At the r2SCAN+U shifted to the HSE06 gap level, ZnNiMnF6 [P-31c] shows a long-wavelength limit of the optical refractive index n∞ of 1.53, an optical permittivity ε_opt of 2.34, a 589 nm refractive index of 1.54, a long-wavelength refractive-index anisotropy of 0.019, a birefringence at 589 nm of 0.020 and an Abbe coefficient of 64.
According to r2SCAN+rVV10, Ba2HfTiSe6 [R-3m] has an avg. Bader vol. (Ba) of 28.3 Å³, an avg. Bader vol. (Hf) of 12.7 Å³, an avg. Bader vol. (Ti) of 9.4 Å³ and an avg. Bader vol. (Se) of 31.9 Å³.